| formula | system | method | remark | result |
|---|---|---|---|---|
| α-cristobalite SiO₂(101) slab bearing 4.9 single silanols (≡Si-OH) per square nanometer of surface | band of the bend of CH bonded to two C (mixed with the skeletal bend at C bonded to two C and Si; the 6th highest in wavenumber of 7 such; one mode per cell) at the reacting site after the step O-H* + SiPh(OMe)3 → O-SiPh(OMe)2* + MeOH, 1.6 nm² cell | PBEsol | not checked against measurements; the product may have lower forms | surface-normal component of the infrared intensity per cell 0.3 km/mol |
| bare Si(100), with buckled dimers (p(2×2)) | band of the antisymmetric C-H stretch of CH2 bonded to C and N (the lower in wavenumber of 2 such; one mode per cell) at the reacting site after the step Hf(NEtMe)4 → Hf(NEtMe)3* + NEtMe*, 1.2 nm² cell | PBEsol | not checked against measurements; the product may have lower forms; rough, from few k-points | in-plane IR intensity per cell (x + y) 9.0 km/mol |